[r2SCAN+rVV10] methylated a-SiO₂ representing SiOCH, with surface densities of 2.8 nm⁻² for Si-CH₃ and 1.4 nm⁻² for OH, reaction C4H11O3Si* + H2 → Si(nBu)(OH)3 + H* at a full inhibitor layer of butyltrihydroxysilane (bound by Si(nBu)(OH)3 → SiC4H11O3* + H*; 2.8 per nm²), 1.45 nm² cell (remark: one patch of a glass that a learned potential made; the slab may have a lower form): Bader charge of the reacting Si atom at the transition state = 3.17 e, Bader charge of the reacting O atom at the transition state = -1.57 e